Computed values

ordered Ba$_{0.5}$Sr$_{0.5}$TiO$_3$ (Fm-3m)
functional: DFT-PBEsol
remark: doubtful: the cell and its end members may not have kept one structure
mixing enthalpy with respect to I4/mcm SrTiO$_3$ and I4/mcm BaTiO$_3$: 6.826 meV/atom